Calculations on interstitial N near the interface of amorphous HfO2 on amorphous InGaZn4O7 (0.6 Å into the amorphous HfO2 from interface 2, bonded to 3 O at charge +5, bonded to 1 Hf + 1 In + 1 O + 1 Zn at charge -1, Fermi level at the VBM of amorphous InGaZn4O7, against N2 molecules) with HISS (remark: one site in one model; includes a wider rearrangement of the stack; not checked against measurements) yield an E^f (q = +1) of 0.93 eV and an E^f (q = 0) of 3.80 eV.

Calculations on Al(dmap)(CH3) adsorbed on Al-terminated θ-CuAl2(001) precovered with 3.3 dmap per nm² (1.83 nm² cell, dmap: 1-dimethylamino-2-propoxide) with optB88-vdW//rev-vdW-DF2 (remark: the same calculation in rev-vdW-DF2 missed its lab check on clean surfaces) yield a formation energy E$_f$ with respect to solid aluminum and gaseous CH$_4$, H$_2$O, NH$_3$ and H$_2$ of 4.23 eV.

Calculations on Ni(CO) adsorbed on Al-terminated Ni2Al3(10-11) with optB88-vdW//rev-vdW-DF2 (remark: the same calculation in rev-vdW-DF2 missed its lab check) yield a reaction energy to form it from solid nickel and gaseous CH$_4$, H$_2$O and H$_2$ of 0.64 eV.

Calculations on HCOO adsorbate on Ru(10$\bar{1}$5) predosed with 1.2 dmbd per square nanometre (1.69 nm² cell, dmbd: 2,3-dimethylbutadiene) with rev-vdW-DF2 (remark: this method missed its lab check on clean surfaces) yield an E$_f$ [H$_2$O(g)/CH$_4$(g)/H$_2$(g) reference] of 0.02 eV.

Calculations on an interstitial H defect in the near-interface region of an amorphous SiO$_2$/monolayer MoS$_2$ stack (0.4 Å into the monolayer MoS2 from interface 1, bonded to 1 O at charge +1, bonded to 1 H at charge -1, Fermi level at the VBM of monolayer MoS2, against H2 molecules) with r²SCAN+rVV10 (remark: one site in one model; the defect moves or rebonds away from this site; its depth differs with its charge; not checked against measurements) yield an E^f (q = -1) of 2.63 eV.

Calculations on Al(N(CH$_3$)$_2$)(C$_2$H$_5$)* on D0₂₃-ZrAl$_3$(110) (Al-terminated) with rev-vdW-DF2 (remark: this method missed its lab check) yield a reaction energy to form it from solid aluminum and gaseous CH$_4$, NH$_3$ and H$_2$ of 1.19 eV.

Calculations on O_i in the interfacial region of HfO$_2$ on Si(001) (0.7 Å into the Si from interface 1, the upper (001) face of Si against HfO2, bonded to 2 Si at charge 0, bonded to 1 Hf + 2 Si at charge -2, Fermi level at the VBM of Si, against O2 molecules) with r²SCAN (remark: one site in one model; not converged with the cell's size; not checked against measurements) yield an E^f (q = -1) of -2.09 eV.

Calculations on a Ga vacancy near the interface of Al2O3 on Ga-terminated GaAs(001) (3.2 Å into the GaAs from interface 1, the upper cation-terminated (001) face of GaAs against Al2O3, at a site bonded to 4 As, Fermi level at the VBM of GaAs, against α-Ga) with HISS (remark: one site in one model; includes a wider rearrangement of the stack; not converged with the cell's size; a hybrid's energy for a metal is a doubtful reference; not checked against measurements) yield an E^f (q = 0) of 2.88 eV.

Calculations on Cl at an interstitial site in amorphous In-Zn oxide (In:Zn = 1:3 at. ratio) (at a site where it rests at charge -1 as a chloride ion, with Cl bonded to Zn at 2.36 Å, Zn at 2.67 Å, Zn at 2.71 Å, Zn at 2.77 Å, Fermi level at the conduction band minimum, against ½Cl2) with r²SCAN (remark: a learned potential made the glass; not checked against measurements; one site in one model; a lower form exists; includes a lasting rearrangement of the glass) yield a defect formation energy E^f[X^q] for q = -1 of -0.27 eV.

With optB88-vdW//rev-vdW-DF2, we obtain for OOH adsorbed on the Mo(110) surface precovered with 10.7 × 10^14 O atoms/cm² (A = 1.12 nm²) (remark: the same calculation in rev-vdW-DF2 missed its lab check on clean surfaces; a bond is so stretched that an adsorbate may be little more than its pieces; a pose with a barely broken bond is lower; includes a transfer of charge that depends on the cell, and is probably overstated; an adsorbed state may be short-lived; the layer has a lower arrangement that the search missed) a formation energy with H$_2$O(g) and H$_2$(g) as reference states of 1.75 eV.

With RPBE//rev-vdW-DF2, we obtain for CCO(ads) on Rh(100) (remark: the same calculation in rev-vdW-DF2 missed its lab check) an E$_f$ [CH$_4$(g)/H$_2$O(g)/H$_2$(g) reference] of 3.06 eV.

With HSE06 (relaxed in HSE06), we obtain for nitrogen substituting for oxygen in amorphous indium zinc oxide with In:Zn = 1:2 (O site, pre-substitution d(O–Zn) = 1.94 Å, d(O–In) = 2.17 and 2.17 Å, d(O–Zn) = 2.32 Å, E$_F$ at E$_c$, μ taken as ½E(N$_2$) and ½E(O$_2$)) (remark: a learned potential made the glass; not checked against measurements, and a related check on crystals missed; one site in one model; includes a lasting rearrangement of the glass) a defect formation energy E^f[X^q] for q = +1 of 5.66 eV and a defect formation energy E^f[X^q] for q = -1 of 4.31 eV.

With HISS, we obtain for an Al vacancy near the interface of Si3N4 on the polar faces of Al0.25Ga0.75N (5.8 Å into the Al0.25Ga0.75N from interface 1, the metal face, (0001), of Al0.25Ga0.75N against Si3N4, at a site bonded to 4 N, Fermi level at the VBM of Al0.25Ga0.75N, against fcc Al) (remark: one site in one model; the defect moves or rebonds away from this site; a hybrid's energy for a metal is a doubtful reference; not checked against measurements) an E^f (q = +4) of 5.82 eV, an E^f (q = +3) of 6.35 eV and an E^f (q = +2) of 8.05 eV.

With r²SCAN, we obtain for Zn_Hf near the a-HfO$_2$/a-InGaZnO$_4$ interface (0.5 Å from interface 2 into the amorphous HfO$_2$ layer, 8 O neighbours, Fermi level at the valence-band maximum of amorphous InGaZnO$_4$, elemental references hcp Zn and hcp Hf) (remark: one site in one model; includes a wider rearrangement of the stack; not converged with the cell's size; not checked against measurements) an E^f (q = +2) of 8.53 eV and an E^f (q = +1) of 8.94 eV.

Calculations on CH$_3$CH$_2$O on PF$_3$-precovered Ir(111) (2.9 PF$_3$/nm²) (A = 1.03 nm²) with optB88-vdW//rev-vdW-DF2 (remark: the same calculation in rev-vdW-DF2 missed its lab check on clean surfaces) yield an E$_f$ [CH$_4$(g)/H$_2$O(g)/H$_2$(g) reference] of 1.35 eV and a shift in adsorption energy vs. the clean surface (positive if weaker) of -0.05 eV.

With r²SCAN, we obtain for interstitial H near the interface of nitrided SiO2 on the polar faces of 4H-SiC (0.3 Å into the amorphous SiO2 from interface 2, the C face, (000-1), of 4H-SiC against nitrided SiO2, bonded to 1 N at charge +1, bonded to 1 C at charge -1, Fermi level at the VBM of 4H-SiC, against H2 molecules) (remark: one site in one model; not checked against measurements) an E^f (q = +1) of -1.06 eV.

Calculations on a Ge vacancy near the SiO$_2$/Ge(001) interface (on the Ge side, 3.4 Å from interface 1, site with 4 Ge nearest neighbors, Fermi level at the Ge valence band maximum, Ge reservoir) with HISS (remark: one site in one model; a nearby site is lower; a lower state of another sort isn't counted; not converged with the cell's size; not checked against measurements) yield an E^f (q = 0) of 3.93 eV.

Calculations on F at an interstitial site in amorphous Ga-Zn oxide (Ga:Zn = 1:2 at. ratio) (mean over 4 sites with 1 Ga + 2 Zn around the defect's anion, Fermi level at the conduction band minimum, against ½F2) with HSE06 (remark: a learned potential made the glass; not checked against measurements) yield a defect formation energy E^f[X^q] for q = -1 of -3.32 eV.

With rev-vdW-DF2, we obtain for CH$_3$C(CH$_3$)NCCH$_2$ adsorbed on the NiSi (010) facet terminated by nickel and silicon (b axis shortest, c axis longest) (remark: this method missed its lab check) an E$_f$ [CH$_4$(g)/NH$_3$(g)/H$_2$(g) reference] of 3.86 eV.

With HISS, we obtain for As on Al's site near the interface of Al2O3 on cation-terminated In0.5Ga0.5As(001) (1.5 Å into the amorphous Al2O3 from interface 1, the upper cation-terminated (001) face of In0.5Ga0.5As against Al2O3, at a site bonded to 4 O, Fermi level at the VBM of In0.5Ga0.5As, against grey As and fcc Al) (remark: one site in one model; includes a wider rearrangement of the stack; not converged with the cell's size; a hybrid's energy for a metal is a doubtful reference; not checked against measurements) an E^f (q = -2) of 7.87 eV.

Calculations on cyclo[C(CH$_3$)(SiH)CHCHCHCH] on the Si-terminated (021) surface of ZrSi$_2$ (c < a < b setting) with rev-vdW-DF2 (remark: this method missed its lab check) yield an E$_f$ [CH$_4$(g)/SiH$_4$(g)/H$_2$(g) reference] of 5.25 eV.

Calculations on N(CH$_3$)$_2$/RuAl(110) with mixed Al/Ru termination with r²SCAN+rVV10//rev-vdW-DF2 (remark: the same calculation in rev-vdW-DF2 missed its lab check; the slab's lower magnetic state isn't used) yield an E$_f$ [CH$_4$(g)/NH$_3$(g)/H$_2$(g) reference] of 1.42 eV.

Calculations on TaCl(ads) on TaSi$_2$(10$\bar{1}$2) with Si termination and a precoverage of 15.7 Si/nm² (A = 1.53 nm²) with RPBE//rev-vdW-DF2 (remark: the same calculation in rev-vdW-DF2 missed its lab check on clean surfaces; an adsorbed state may be short-lived; the layer has a lower arrangement that the search missed; the layer is metastable) yield a formation energy (reference species: Ta(s), HCl(g), H$_2$(g)) of -1.98 eV.

With HISS, we obtain for In on Si's site near the interface of amorphous SiO$_2$ on amorphous InGaZnO$_4$ (model 2) (1.6 Å into the amorphous SiO2 from interface 1, at a site bonded to 4 O, Fermi level at the VBM of amorphous InGaZnO4, against tetragonal In and Si) (remark: one site in one model; a hybrid's energy for a metal is a doubtful reference; not checked against measurements) an E^f (q = -1) of 8.76 eV.

With r²SCAN+rVV10//rev-vdW-DF2, we obtain for SiH2CH3 adsorbed on Si-terminated tetragonal WSi2(112) precovered with 18.5 W per nm² (1.24 nm² cell) (remark: the same calculation in rev-vdW-DF2 missed its lab check on clean surfaces; an adsorbed state may be short-lived; the layer is metastable) an E$_f$ [CH$_4$(g)/SiH$_4$(g)/H$_2$(g) reference] of -3.18 eV.

With HISS, we obtain for an H-occupied O vacancy in amorphous In-Sb oxide with In:Sb = 5:1 (averaged over sites, Fermi level at E$_C$, chemical potentials from ½O$_2$ and ½H$_2$) (remark: a learned potential made the glass; not checked against measurements) a defect formation energy E^f[X^q] for q = +1 of 3.31 eV.

With RPBE//rev-vdW-DF2, we obtain for Ti(CH3)2Cp adsorbed on Si/Ti-terminated Ti5Si3(0001) (remark: the same calculation in rev-vdW-DF2 missed its lab check; the program warned about an electronic state) a formation energy (reference species: Ti(s), CH$_4$(g), H$_2$(g)) of 6.21 eV.

Calculations on chlorine substituting for oxygen in amorphous gallium zinc oxide with Ga:Zn = 1:1 (at an O site with original bond lengths of 1.86 and 1.87 Å (Ga–O) and 1.93 Å (Zn–O), E$_F$ at the CBM, relative to ½Cl$_2$ and ½O$_2$) with r²SCAN (remark: a learned potential made the glass; not checked against measurements; one site in one model; in a larger cell the conduction band may take its electrons; the ion has left its site, so it's more like an interstitial near a neutral vacancy) yield a defect formation energy E^f[X^q] for q = -1 of 2.60 eV.

Calculations on CH$_3$C(C)O(ads) on Pt(111) with r²SCAN+rVV10//rev-vdW-DF2 (remark: the same calculation in rev-vdW-DF2 missed its lab check) yield an E$_f$ [CH$_4$(g)/H$_2$O(g)/H$_2$(g) reference] of 3.28 eV.

With r²SCAN, we obtain for H interstitial near the amorphous La$_2$O$_3$/amorphous SiO$_2$ interface (4.0 Å deep in amorphous La$_2$O$_3$ measured from interface 1, +1 state with 1 La and 1 O neighbours, -1 state with 3 La neighbours, E$_F$ = E$_{VBM}$ of a-La$_2$O$_3$, relative to free H$_2$ molecules) (remark: one site in one model; includes a wider rearrangement of the stack; not checked against measurements) an E^f (q = -1) of 2.60 eV.

Calculations on a Ge vacancy near the interface of HfO2/SiO2 on Si0.75Ge0.25(001) strained to Si (7.3 Å into the Si0.75Ge0.25 from interface 4, the lower (001) face of Si0.75Ge0.25 against SiO2, at a site bonded to 1 Ge + 3 Si, Fermi level at the VBM of Si0.75Ge0.25, against Ge) with HISS (remark: one site in one model; the defect moves or rebonds away from this site; not converged with the cell's size; not checked against measurements) yield an E^f (q = -1) of 4.52 eV and an E^f (q = -2) of 5.43 eV.

Calculations on SiHCl$_2$ on PF$_3$-covered, Si-terminated CoSi$_2$(111) (PF$_3$ coverage 1.8 nm⁻²) (A = 1.12 nm²) with optB88-vdW//rev-vdW-DF2 (remark: the same calculation in rev-vdW-DF2 missed its lab check on clean surfaces) yield an E$_f$ [HCl(g)/SiH$_4$(g)/H$_2$(g) reference] of -2.64 eV and a shift in adsorption energy vs. the clean surface (positive if weaker) of 0.01 eV.